First-principles data

| Formula | Symmetry | Method | Surface energy [J/m²] |
|---|---|---|---|
| monoclinic BiKP2S6(001) surface | P2_1 | r2SCAN+rVV10 | 0.30 |